Calculated properties

| compound | case | theory | remark | Eel(doublet) − Eel(sextet) [eV] |
|---|---|---|---|---|
| gaseous MoCl(NCMe) | name: (acetonitrile)chloromolybdenum | r²SCAN-D4//ωB97X-D3(BJ) | the doublet is spin-contaminated, so the true gap may differ much; a ground state's spin is unsure | 0.51 |
| gaseous ReF2 | name: rhenium difluoride | PBE0-D3(BJ)//ωB97X-D3(BJ) | the doublet is spin-contaminated, so the true gap may differ much | 0.84 |
| gaseous MoH(CO) | name: carbonylhydridomolybdenum | r²SCAN-D4//ωB97X-D3(BJ) | the doublet is spin-contaminated, so the true gap may differ much | 0.50 |
| gaseous OsI2⁺ | sextet, cation of: osmium diiodide | PBE0-D3(BJ)//ωB97X-D3(BJ) | the doublet is spin-contaminated, so the true gap may differ much | 0.73 |